We ran rev-vdW-DF2 on H2O* + Cl* → HCl* + OH* on Ir(111) predosed to 7.8 Cl per nm² (A = 1.03 nm²) (remark: the barrier may be too high, as the path starts above the reactants' lowest state; the search may have missed a lower arrangement of the layer) and found that its O-H separation at the saddle point for the dissociating bond is 1.21 Å, its d_TS(H-Cl), forming bond is 1.55 Å, its rigid-slab imaginary frequency at the first-order saddle point, given as a positive number is 597 cm⁻¹, its total net Bader charge of the adsorbed species in the TS geometry is -0.43 e and its ZPE correction to E_a,fwd is -0.17 eV.
We ran r²SCAN ΔSCF on an O atom (neighbours Ga at 1.80 Å (which has 4 O), In at 2.14 Å (6 O), In at 2.14 Å (6 O)) in amorphous In-Ga-Zn oxide (In:Ga:Zn = 2:3:1) (defect-free, quenched sample 6) (remark: not checked against measurements; a learned potential made the glass) and found that its O 1s core-level binding energy shift relative to the O average in the defect-free film is -0.24 eV.
We ran r²SCAN+rVV10 on the reaction P=O + H2 → P(H)-OH of one molecule with one P=O bond in borophosphosilicate glass (Si28B6P4O75, B:P:Si = 3:2:14) (at one 1.45 Å bond picked as typical, with the attacked P bonded to O at 1.45, O at 1.57, O at 1.57 and O at 1.58 Å, and the double bond's O to 1 P, with the molecule beside it, before it reacts) (remark: the glass is a bond-switching model) and found that its Bader charge on P at the site of attack is 3.77 e, its Bader net atomic charge q(O) of the double-bond oxygen is -1.46 e, its Bader charge of the molecule's attacking hydrogen is -0.04 e and its AIM charge on the hydrogen atom being transferred is 0.04 e.
We ran PBEsol on the band of the Si-Cl stretch of Cl bonded to Si (one mode per cell) at the reacting site after the step O-H* + SiMe3Cl → O-SiMe2Cl* + CH4 on α-cristobalite SiO2(101) with 4.9 single silanols per nm² (1.6 nm² cell) (remark: not checked against measurements; the product may have lower forms; less sure, as it couples to atoms that were held) and found that its out-of-plane IR intensity per cell is 2.6 km/mol.
When Au on Si's site next to interstitial vanadium (V, which isn't a vacancy) in diamond cubic Si [Fd-3m] (net spin 2 μB at charge +2 and 1 μB at charge +1) is calculated with HSE06 + one-dimensional multiphonon theory (remark: may be a broken-symmetry spin state; such values missed their lab check badly, and real capture can be far faster), the direct multiphonon hole capture cross-section at 300 K, charge state +1 is 5e-16 cm², the direct multiphonon hole capture cross-section at 150 K, charge state +1 is 2.8e-16 cm², the direct multiphonon hole capture cross-section at 450 K, charge state +1 is 5.9e-16 cm², the hole trapping coefficient at 300 K via direct multiphonon emission, trap charge state +1 prior to capture is 7.8e-09 cm³/s and the apparent activation energy E_σ for hole capture at charge +1, from the cross-section near 300 K is 0.01 eV.
When the hafnium–vacancy complex (Hf_{Al}–v_{O}) in theta-Al2O3 (charge 0, spin 1/2, on the Al site with 6 O at a mean 1.93 Å and the O site with 3 Al at a mean 1.79 Å, about Cs symmetry, nucleus: O with 3 Al at 1.78 to 1.87 Å, 3.95 Å from the atom with the most spin, mean of 2 alike) is calculated with HSE06, the smallest-magnitude principal value of the ¹⁷O hyperfine tensor is 1.21 MHz, the ¹⁷O principal hyperfine coupling constant (middle by magnitude) is -1.24 MHz, the ¹⁷O principal hyperfine coupling constant (largest in magnitude) is 2.17 MHz and the core-polarization contribution to the ¹⁷O isotropic hyperfine coupling constant is 0.25 MHz.
When Lu on Hf's site next to Nb on Hf's site in monoclinic HfO2 [P21/c] (charge -1, spin 1/2, about C1 symmetry, nucleus: Hf with 7 O at 2.01 to 2.27 Å, 3.4 Å from the atom with the most spin) is calculated with PBEsol on HSE06 geometries, the Voronoi atomic spin population ρ is 0.011 electrons.
When indium diffusing interstitially in NbC [Fm-3m, cubic] is calculated with PBEsol on r²SCAN geometries (remark: not checked against measurements; the ideal crystal is unstable in this method), the E_m (3D) is 4.01 eV, the solution energy at the highest saddle point, relative to bulk In is 14.66 eV, the E_int − E_min, with E_int for the true interstitial and E_min for the lowest-energy form, on a host site is 2.36 eV and the migration barrier for purely interstitial diffusion, without occupying a host lattice site is 1.65 eV.
When an H atom (of a hydroxyl; nearest O at 1.006 and 1.57 Å; its O has Zn at 1.97 Å (which has 4 O), Zn at 2.01 Å (4 O), Zn at 2.06 Å (4 O)) at interstitial H (charge +1; as a hydroxyl; nearest metals Zn at 2.2 Å, Zn at 2.3 Å, Zn at 2.4 Å, Zn at 2.5 Å and Zn at 2.6 Å) in amorphous ternary oxide containing indium and zinc in a mole ratio of 1 to 5 is calculated with LAK on r²SCAN geometries (remark: such values missed their lab check, which had only other elements; a learned potential made the glass), the ²H QCC (C_Q) is 0.169 MHz and the quadrupolar asymmetry is 0.08.
We ran RPBE on r²SCAN geometries on a recoiling O atom in InGaZnO4 (layered, Ga/Zn-ordered structure, axes b < a < c, bonded to 3 In and 1 Zn, 182-atom cell at 0 K, kicked along [-0.12 -1 0.98], 48° from pointing at a bonded neighbour, on a line that passes 0.6 Å from the Ga atom 4.5 Å ahead, one trajectory after a recoil of 15.7 eV) (remark: not checked against measurements; may be off, as a trajectory didn't conserve energy well) and found that its trajectory's peak potential energy above that of the defect-free crystal is 11.36 eV.
When silver diffusing interstitially in IrO2 [P4_2/mnm, tetragonal] is calculated with RPBE on r²SCAN geometries (remark: not checked against measurements; a structure wasn't relaxed in its final electronic state), the energy barrier for migration parallel to [001] is 0.05 eV, the E_m (3D) is 2.22 eV and the solution energy at the highest saddle point, relative to bulk Ag is 5.84 eV.
When CH3 on the Al/Rh-terminated (110) surface of RhAl at an initial Al(CH3) coverage of 5.9 nm⁻² (A = 1.01 nm²) is calculated with rev-vdW-DF2 (remark: the layer rearranges into a higher form than its reference, and a lower one may exist), the net Bader charge of the adsorbate is -0.27 e, the Δφ on adsorption is -0.02 eV and the highest harmonic vibrational frequency of the adsorbate is 3037 cm⁻¹.
When the iron–indium complex (Fe_{Ga}–In_{Ga}) in wurtzite GaN (charge 0, spin 5/2, about Cs symmetry, nucleus: Ga with 4 N at 1.94 to 1.95 Å, 3.17 Å from the atom with the most spin, mean of 2 alike) is calculated with HSE06 (remark: the isotropic part lacks core polarization), the ⁶⁹Ga principal hyperfine coupling constant (smallest in magnitude) is 4.75 MHz, the intermediate-magnitude principal value of the ⁶⁹Ga hyperfine tensor is 5.54 MHz and the ⁶⁹Ga A-tensor eigenvalue of largest magnitude is 7.91 MHz.
When interstitial H near the interface of SiO2 on the polar faces of 4H-SiC (model 3) (1.4 Å into the amorphous SiO2 from interface 1, the Si face, (0001), of 4H-SiC against SiO2, bonded to 1 C at charge +1, bonded to 1 C at charge -1) is calculated with HSE06 (remark: one site in one model), the net spin magnetic moment in charge state -1 is 0.00 μB, the length of the shortest bond formed by the H atom, with C, charge state -1 is 1.077 Å and the q_IAO(H), charge state -1 is 0.18 e.
We ran HSE06 ΔSCF on r²SCAN+rVV10 geometries on an F atom (in BF2; bonded to B) of reacted BF3 (split into BF2 (on N and Si) and F (on Si)) on bare (0001) face of beta-Si3N4 (coverage 0.67 × 10¹⁴ cm⁻²) (remark: not checked against measurements; the surface is metastable, as it has a lower form; other products may be lower) and found that its F 1s core-level shift (CLS) from the line of F bound to B in gas-phase BF3 is -1.07 eV.
When one impact of a neutral 25 eV F atom on MoS2 monolayer (normal-incidence trajectory aimed 0.1 Å off the highest Mo, 1.77 Å from one top-layer S and 1.80 Å from another, slab at 0 K, depths from the highest host atom, positive downward) is calculated with r²SCAN molecular dynamics (remark: one trajectory, not a mean), the depth coordinate of the projectile at time 25.1 fs is 0.28 Å, the depth coordinate of the projectile at time 32.8 fs is -0.34 Å, the depth coordinate of the projectile at time 39.5 fs is -0.95 Å, the depth coordinate of the projectile at time 46.4 fs is -1.56 Å, the depth coordinate of the projectile at time 60.6 fs is -2.77 Å and the depth coordinate of the projectile at time 68 fs is -3.37 Å.